* solid Ga2(C6H15OSi)4H2 (C6H15OSi has SMILES CC(C)(C)[Si](C)(C)[O-]), molecular crystal, space group Pbcn, 4 formula units per primitive cell, hypothetical packing copied from the Al analogue: rev-vdW-DF2 ρ 1.224 g/cm3, smallest lattice constant 10.313 Å, middle lattice constant 15.901 Å, greatest of the three unit-cell edge lengths 22.061 Å